Calculated properties

At the r2SCAN level, BaTeO4 (P21/c) shows a nearest-neighbour bond length d(Te–O) of 1.85 angstrom and a nearest-neighbour bond length d(Ba–O) of 2.62 angstrom.